Calculations on the neutral helium interstitial in Sr3AuSn3 in P-1 (28-atom cell) with HSE06 yield a density of states within about 0.4 eV of the Fermi level of 0.238 states/eV per atom.
With r2SCAN, we obtain for a cadmium-on-indium substitution in Sc3In2Te6 in C2/m (1 in 6) a density of states within about 0.4 eV of the Fermi level of 0.216 states/eV per atom.
Calculations on Sn substituting for Ga (6-fold site) in LaNiGa3 in I4mm (1 in 15) with r2SCAN+SOC yield a density of states within about 0.4 eV of the Fermi level of 0.437 states/eV per atom.
With r2SCAN+SOC, we obtain for a neutral Re-on-Se antisite (site 2 of 4) in Nb2MoReSe8 in Pmm2 (24-atom cell) a density of states within about 0.4 eV of the Fermi level of 0.347 states/eV per atom.
With MS1, we obtain for a phosphorus-on-nitrogen substitution in MgTi4InN2 in P-6m2 (1 in 8) a density of states within about 0.4 eV of the Fermi level of 0.527 states/eV per atom.
Calculations on La2Cu3Si in P6_3/mmc with vdW-DF-cx yield a density of states within about 0.4 eV of the Fermi level of 0.452 states/eV per atom.
Calculations on a neutral vacancy on the selenium sublattice in PdTeSe in P2_1/m (48-atom cell) with MS1 yield a density of states within about 0.4 eV of the Fermi level of 0.416 states/eV per atom.
With HISS, we obtain for a neutral vacancy on the scandium sublattice in Sc6O in P-31m (28-atom cell) a density of states within about 0.4 eV of the Fermi level of 0.997 states/eV per atom.
Calculations on WFePt2 in P4/mmm with r2SCAN yield a density of states within about 0.4 eV of the Fermi level of 0.530 states/eV per atom, a spin polarisation near the Fermi level of -26.40 % and a largest spin moment on one atom of 3.210 μB.
With HSE06, we obtain for Sr2AuGa4Ge3 in P-4m2 a density of states within about 0.4 eV of the Fermi level of 0.266 states/eV per atom.
Calculations on PtCo3Al4 in Im-3m with rVV10 yield a density of states within about 0.4 eV of the Fermi level of 0.450 states/eV per atom, a spin polarisation near the Fermi level of 30.27 % and a largest spin moment on one atom of 0.543 μB.
Calculations on a zinc-on-gallium substitution (9-fold site) in YPd6Ga4 in P-6m2 (1 in 12) with r2SCAN+SOC yield a density of states within about 0.4 eV of the Fermi level of 0.385 states/eV per atom.